{"formula": "MgRhBi", "sg": "Pnma", "xc": "r²SCAN", "crystallographic density Dx [g/cm3]": 9.42, "E_coh [eV/atom]": 3.44, "density of states at the Fermi energy [per eV per atom]": 0.42}
{"formula": "perovskite KVF3", "sg": "Pm-3m", "xc": "r²SCAN", "crystallographic density Dx [g/cm3]": 3.47, "energy above the convex hull of competing phases [meV/atom]": -16, "E_coh [eV/atom]": 4.73}
{"formula": "monoclinic V2O3", "xc": "r2SCAN+U+rVV10", "crystallographic density Dx [g/cm3]": 4.94, "measured": "V2O3 (R-3c): density = 4.84 g/cm³"}
{"formula": "Bi2Ge7Te10", "sg": "R-3m", "xc": "r2SCAN+rVV10", "crystallographic density Dx [g/cm3]": 6.78, "energy above the convex hull of competing phases [meV/atom]": 44, "E_coh [eV/atom]": 3.17}